First-principles data

With DFT (PBEsol), we obtain for a (10-11)-oriented surface of Mg6Pt2Ag (P-3m1) (14.4 Å thick layer) a density of states within about 0.2 eV of the Fermi level of 0.419 states/eV per atom. With r2SCAN+rVV10, we obtain for a (100)-oriented surface of CrB-type YGe (6.4 Å thick layer) a density of states within about 0.2 eV of the Fermi level of 1.058 states/eV per atom. Calculations on a (11-20)-oriented surface of Sc4Ru2PdGa (R-3m) (11.4 Å thick layer) with HSEsol yield a density of states within about 0.2 eV of the Fermi level of 0.484 states/eV per atom. With hybrid DFT (HSE06), we obtain for a (100) film of Sc5GeS5 (about 11 Å thick (on the ordered crystal's own axes), with Y for the outermost Sc) a density of states within about 0.2 eV of the Fermi level of 0.229 states/eV per atom. Calculations on Sc3Au2Cu (P4/mmm) with BLYP yield a density of states within about 0.2 eV of the Fermi level of 0.744 states/eV per atom. With DFT (r2SCAN), we obtain for a (110)-oriented surface of VPd2Cu (P4/mmm) (7.7 Å thick layer) a density of states within about 0.2 eV of the Fermi level of 0.826 states/eV per atom. Calculations on Ti4Fe5Ga (P4/mmm) with r2SCAN+rVV10 yield a density of states within about 0.2 eV of the Fermi level of 0.298 states/eV per atom. With DFT (PBEsol), we obtain for a (11-20)-oriented surface of SrCa2Zn2Si2 (R-3m) (8.3 Å thick layer) a density of states within about 0.2 eV of the Fermi level of 0.685 states/eV per atom. With DFT (r2SCAN), we obtain for BaLa3 (R-3m) a density of states within about 0.2 eV of the Fermi level of 1.599 states/eV per atom and a mean Fermi velocity of 2.610 10⁵ m/s. Calculations on a (001) slab of MnAl2Ge (around 8 Å in thickness, indices relative to the ordered structure's axes, outermost Al exchanged for Ga) with BEEF-vdW yield a density of states within about 0.2 eV of the Fermi level of 0.726 states/eV per atom, a spin polarisation near the Fermi level of -57.32 % and a largest spin moment on one atom of 2.220 μB. Calculations on a (100)-oriented surface of MnFe7 (I4/mmm) (9.9 Å thick layer) with hybrid DFT (HSE06) yield a density of states within about 0.2 eV of the Fermi level of 0.377 states/eV per atom, a spin polarisation near the Fermi level of -38.91 % and a largest spin moment on one atom of 3.884 μB. With HSE12s, we obtain for a (001) slab of Mg5TiIr6 (approximately 13 Å thick, {110} in cubic notation, with indium replacing the outermost magnesium) a density of states within about 0.2 eV of the Fermi level of 0.338 states/eV per atom. Calculations on a (100)-oriented surface of PtTe5 (P2/m) (20.4 Å thick layer) with DFT (LDA) yield a density of states within about 0.2 eV of the Fermi level of 0.475 states/eV per atom. With DFT (PBEsol), we obtain for the (101) surface of Cr2B (I4/mcm) (6.5 Å film) a density of states within about 0.2 eV of the Fermi level of 0.976 states/eV per atom. With DFT (LDA), we obtain for Mg4Au5Al (P4/mmm) a density of states within about 0.2 eV of the Fermi level of 0.245 states/eV per atom. With DFT (PBEsol), we obtain for a (010)-oriented surface of Zr2Ti3N5 (Immm) (8.8 Å thick layer) a density of states within about 0.2 eV of the Fermi level of 0.493 states/eV per atom. Calculations on a (100)-oriented surface of SrCrNiP2 (I-4m2) (11.4 Å thick layer) with DFT (PBEsol) yield a density of states within about 0.2 eV of the Fermi level of 0.561 states/eV per atom, a spin polarisation near the Fermi level of -2.25 % and a largest spin moment on one atom of 2.513 μB. With DFT (PBEsol), we obtain for a (10-10) slab of AuPd2InSn2 (around 12 Å in thickness, indices relative to the ordered structure's axes, outermost Sn exchanged for Cu) a density of states within about 0.2 eV of the Fermi level of 0.404 states/eV per atom. Calculations on a (110)-oriented surface of V3PdCu (I4mm) (6.4 Å thick layer) with HSEsol yield a density of states within about 0.2 eV of the Fermi level of 0.619 states/eV per atom. With r2SCAN+SOC, we obtain for the (10-11) surface of RhPt (R-3m) (9.4 Å film) a density of states within about 0.2 eV of the Fermi level of 1.625 states/eV per atom. Calculations on a (110) slab of Ca3Pd2Au (thickness ≈ 7 Å, Hg substituted for the outermost Au) with TM (remark: doubtful) yield a density of states within about 0.2 eV of the Fermi level of 0.379 states/eV per atom. With PBEsol+D3(BJ), we obtain for a (311)-oriented surface of face-centered cubic Ag (12.2 Å thick layer) a density of states within about 0.2 eV of the Fermi level of 0.260 states/eV per atom. With r2SCAN+D3(BJ), we obtain for the (010) surface of AgIn5 (Cmmm) (19.6 Å film) (remark: doubtful) a density of states within about 0.2 eV of the Fermi level of 0.357 states/eV per atom. With hybrid DFT (HSE06), we obtain for TaPd5Zn4 (P4/mmm) a density of states within about 0.2 eV of the Fermi level of 0.274 states/eV per atom.